DFT-r2SCAN run on LaO7ScSi2 (C2, No. 5), N_{O} (site 3 of 4), 14.3% N finished: lattice constant a = 6.934 Å, lattice constant b = 8.985 Å, lattice constant c = 4.707 Å, mean distance from the doped site to its nearest neighbour = 1.710 Å, change in volume per atom = 2.842 %
r²SCAN+D3(BJ) run on OPb (Pmn21, No. 31), 2D sheet, 4 layers finished: ionization energy = 4.77 eV
DFT (LDA) run on 1T-Se2Ti, 2D sheet, 3 layers finished: density of states within about 0.2 eV of the Fermi level = 0.308 states/eV per atom
DFT-PBEsol run on Co3La2 (Cmce, No. 64), (110) surface, 4.3 Å film finished: work function = 2.26 eV